DFT results

## Zn2In2O5 (R3m)
MACE-MPA-0 (machine-learned potential) results
remark: without LO-TO splitting
ω_max(Γ): 640 cm-1

## Hf2Ti3C4 (C2/m), Si_C (next to 1 Hf and 5 Ti), 1 in 12
r²SCAN results
substitution energy: 3.09 eV